Simulation summary

crystal  space group  case  theory  remark  result
4H-SiC  -  phosphorus-carbon pair (P<sub>Si</sub>–C<sub>i</sub>), 4H polytype, charge +1, spin 1, on the hexagonal site of Si, about Cs symmetry, nucleus: P with 4 C at 1.70 to 1.82 Å, part of the defect, 2.61 Å from the atom with the most spin  PBEsol on HSE06 geometries  -  net spin on the atom (in its Voronoi cell) 0.093 electrons
diamond cubic Si  Fd-3m  C on Si's site next to interstitial H, charge 0, spin 1/2, about C3v symmetry, nucleus: Si with 4 Si at 2.31 to 2.35 Å, 2.31 Å from the atom with the most spin, mean of 3 alike  HSE06 hybrid DFT  -  net spin on the atom (in its Voronoi cell) 0.017 electrons; net s spin on the atom (in its PAW sphere) -0.002 electrons; net p spin on the atom (in its PAW sphere) -0.006 electrons; net d spin on the atom (in its PAW sphere) 0.006 electrons
alpha-quartz SiO2  P3221  C on Si's site next to interstitial O, charge -1, spin 1/2, about C1 symmetry, nucleus: Si with 5 O at 1.64 to 1.84 Å, 1.64 Å from the atom with the most spin  PBEsol on HSE06 geometries  this charge is never the stable one  net spin on the atom (in its Voronoi cell) -0.015 electrons
zinc-blende GaAs  -  missing arsenic atom (VAs), charge +2, spin 1/2, about C3v symmetry, nucleus: Ga with 4 As at 2.45 to 2.49 Å, 3.84 Å from the atom with the most spin, mean of 6 alike  r2SCAN on HSE06 geometries  this charge is never the stable one  net spin on the atom (in its Voronoi cell) 0.007 electrons
InGaZnO<sub>4</sub>  No. 10  iridium substitutional on gallium (IrGa), Ga and Zn ordered in rows, charge +3, spin 1/2, about Cs symmetry, nucleus: Ir with 5 O at 1.79 to 2.04 Å, part of the defect and with the most spin  HSE06 hybrid DFT  -  net spin on the atom (in its Voronoi cell) 0.508 electrons; net s spin on the atom (in its PAW sphere) 0.029 electrons; net p spin on the atom (in its PAW sphere) 0.002 electrons; net d spin on the atom (in its PAW sphere) 0.511 electrons
beta-Si<sub>3</sub>N<sub>4</sub>  -  carbon substitutional on silicon (CSi), charge -3, spin 1/2, about C1 symmetry, nucleus: Si with 4 N at 1.71 to 1.74 Å, 2.53 Å from the atom with the most spin  r2SCAN on HSE06 geometries  this charge is never the stable one  net spin on the atom (in its Voronoi cell) 0.022 electrons
monoclinic HfO<sub>2</sub>  -  tungsten substitutional on hafnium (WHf), charge -2, spin 1, about C1 symmetry, nucleus: Hf with 7 O at 2.04 to 2.32 Å, 2.87 Å from the atom with the most spin  r2SCAN on HSE06 geometries  this charge is never the stable one  net spin on the atom (in its Voronoi cell) -0.052 electrons
Si<sub>2</sub>N<sub>2</sub>O  No. 36  fluorine-vacancy pair (FO–VN), charge +1, spin 1/2, about C1 symmetry, nucleus: Si with 1 O at 1.62 Å and 3 N at 1.71 to 1.72 Å, 2.92 Å from the atom with the most spin  PBEsol on HSE06 geometries  this charge is never the stable one  net spin on the atom (in its Voronoi cell) 0.009 electrons
rutile SnO<sub>2</sub>  No. 136  nitrogen substitutional on oxygen (NO), charge +2, spin 1/2, about C1 symmetry, nucleus: Sn with 5 O at 1.94 to 2.44 Å and 1 N at 2.06 Å, 2.06 Å from the atom with the most spin  HSE06 hybrid DFT  this charge is never the stable one  net spin on the atom (in its Voronoi cell) -0.006 electrons; net s spin on the atom (in its PAW sphere) -0.007 electrons; net p spin on the atom (in its PAW sphere) -0.007 electrons; net d spin on the atom (in its PAW sphere) 0.003 electrons; net f spin on the atom (in its PAW sphere) 0.004 electrons
HfZrO<sub>4</sub>  No. 7  oxygen interstitial (O<sub>i</sub>), polar orthorhombic phase, Hf and Zr in alternate (001) planes, charge -1, spin 1/2, about C1 symmetry, nucleus: Hf with 7 O at 2.06 to 2.22 Å, 2.07 Å from the atom with the most spin  HSE06 hybrid DFT  this charge is never the stable one  net spin on the atom (in its Voronoi cell) -0.009 electrons; net p spin on the atom (in its PAW sphere) -0.001 electrons; net d spin on the atom (in its PAW sphere) -0.009 electrons
monoclinic ZrO2  P21/c  vacancy of O next to interstitial H, charge -2, spin 1/2, on the O site with 4 Zr at a mean 2.21 Å, about C1 symmetry, nucleus: Zr with 1 H at 1.98 Å and 6 O at 2.12 to 2.31 Å, 3.28 Å from the atom with the most spin  r2SCAN on HSE06 geometries  -  net spin on the atom (in its Voronoi cell) 0.142 electrons
cubic GaP  -  missing phosphorus atom (VP), charge 0, spin 1/2, about Cs symmetry, nucleus: P with 4 Ga at 2.35 to 2.37 Å, 2.35 Å from the atom with the most spin, mean of 2 alike  HSE06 hybrid DFT  this charge is never the stable one  net spin on the atom (in its Voronoi cell) 0.039 electrons; net s spin on the atom (in its PAW sphere) 0.004 electrons; net p spin on the atom (in its PAW sphere) 0.017 electrons; net d spin on the atom (in its PAW sphere) 0.002 electrons